{"compound": "KCs2F3", "space_group": "I4/mmm", "method": "r2SCAN meta-GGA", "remark": "doubtful", "hole conductivity effective mass (directional harmonic mean) [m₀]": 6.674}
{"compound": "Cs2RbK3TeS2Se3", "space_group": "P1", "method": "DFT (PBEsol)", "hole conductivity effective mass (directional harmonic mean) [m₀]": 2.627, "arithmetic mean of the Voigt and Reuss shear moduli [GPa]": 6.97, "E_Hill [GPa]": 18.15, "largest normal-mode wavenumber at the simulation cell's Brillouin-zone center [cm^-1]": 366.1, "mixing energy relative to Rb3K3TeS2Se3 and Cs3K3TeS2Se3 in the R3 structure [meV atom⁻¹]": 1.305, "Poisson's ratio νH in the Hill approximation": 0.303}
{"compound": "AuIrS2", "space_group": "R-3m", "method": "r2SCAN meta-GGA", "hole conductivity effective mass (directional harmonic mean) [m₀]": 0.597}
{"compound": "In2Si4O11", "space_group": "P-1", "method": "r2SCAN+rVV10", "remark": "doubtful", "hole conductivity effective mass (directional harmonic mean) [m₀]": 6.490}
{"compound": "MgZn5O6", "space_group": "P31m", "method": "r2SCAN meta-GGA", "hole conductivity effective mass (directional harmonic mean) [m₀]": 0.731}
{"compound": "Sn2Pb3Se6", "space_group": "C2", "method": "r2SCAN meta-GGA", "remark": "doubtful: the gap is so narrow that the bands may be inverted", "hole conductivity effective mass (directional harmonic mean) [m₀]": 0.405}
{"compound": "CsKPdCl4", "space_group": "Pmmm", "method": "DFT (PBEsol)", "remark": "doubtful", "hole conductivity effective mass (directional harmonic mean) [m₀]": 3.792}
{"compound": "ordered Hg0.75Mg0.25S0.25Se0.75", "space_group": "Pm", "method": "HISS", "hole conductivity effective mass (directional harmonic mean) [m₀]": 0.227}
{"compound": "AgAl2Te3I", "space_group": "Cm", "method": "DFT-LDA", "remark": "doubtful", "hole conductivity effective mass (directional harmonic mean) [m₀]": 0.586}
{"compound": "Na4ZnAs2", "space_group": "R-3m", "method": "r2SCAN meta-GGA", "hole conductivity effective mass (directional harmonic mean) [m₀]": 0.749}
{"compound": "ordered Cs0.5Rb0.5Br0.75I0.25", "space_group": "Cmmm", "method": "DFT (PBEsol)", "remark": "doubtful", "hole conductivity effective mass (directional harmonic mean) [m₀]": 1.781}
{"compound": "ordered Rb3TeSe0.5S0.5", "space_group": "P3", "method": "optB86b-vdW", "remark": "doubtful", "hole conductivity effective mass (directional harmonic mean) [m₀]": 1.755}
{"compound": "ordered Ba0.5Sr0.5SnTe2", "space_group": "P2/m", "method": "r2SCAN meta-GGA", "hole conductivity effective mass (directional harmonic mean) [m₀]": 0.323}
{"compound": "Ag4SrPbO4", "space_group": "C2", "method": "AM05", "hole conductivity effective mass (directional harmonic mean) [m₀]": 1.347}
{"compound": "SnAsS3", "space_group": "R-3", "method": "optB88-vdW", "hole conductivity effective mass (directional harmonic mean) [m₀]": 0.713, "arithmetic mean of the Voigt and Reuss shear moduli [GPa]": 7.61, "E_Hill [GPa]": 20.78, "elastic modulus C11 [GPa]": 46.04, "elastic modulus C12 [GPa]": 32.28, "elastic modulus C13 [GPa]": 15.68}
{"compound": "InSiO3", "space_group": "P-31m", "method": "r2SCAN+D3(BJ)-ATM", "hole conductivity effective mass (directional harmonic mean) [m₀]": 1.020, "largest normal-mode wavenumber at the simulation cell's Brillouin-zone center [cm^-1]": 887.4}
{"compound": "BaB2SiSe6", "space_group": "P1", "method": "DFT (PBEsol)", "remark": "doubtful", "hole conductivity effective mass (directional harmonic mean) [m₀]": 0.539}
{"compound": "Na3AgF3Br", "space_group": "Pm-3m", "method": "HSE06 hybrid DFT", "remark": "doubtful", "hole conductivity effective mass (directional harmonic mean) [m₀]": 1.447}
{"compound": "Ca2PtSe", "space_group": "R-3m", "method": "DFT (PBEsol)", "hole conductivity effective mass (directional harmonic mean) [m₀]": 0.235, "arithmetic mean of the Voigt and Reuss shear moduli [GPa]": 27.48, "E_Hill [GPa]": 70.72, "elastic modulus C11 [GPa]": 88.33, "elastic modulus C12 [GPa]": 31.62}
{"compound": "NaAuF2", "space_group": "P6_3/mmc", "method": "r2SCAN+rVV10", "hole conductivity effective mass (directional harmonic mean) [m₀]": 1.373, "50th-percentile optical transition energy [eV]": 4.859}
{"compound": "ordered Cd0.2Zn0.8S0.4Se0.6", "space_group": "R3m", "method": "r2SCAN-L", "hole conductivity effective mass (directional harmonic mean) [m₀]": 0.318}
{"compound": "InSb2O4Br", "space_group": "P4/mmm", "method": "r2SCAN meta-GGA", "hole conductivity effective mass (directional harmonic mean) [m₀]": 0.768}
{"compound": "ordered Mg0.5Cd0.5S0.5Se0.5", "space_group": "P6_3mc", "method": "DFT (PBEsol)", "hole conductivity effective mass (directional harmonic mean) [m₀]": 0.347, "arithmetic mean of the Voigt and Reuss shear moduli [GPa]": 16.01, "E_Hill [GPa]": 43.67, "elastic modulus C11 [GPa]": 76.41, "elastic modulus C12 [GPa]": 45.70}
{"compound": "KTlAgTaSe4", "space_group": "I222", "method": "TM", "hole conductivity effective mass (directional harmonic mean) [m₀]": 0.861}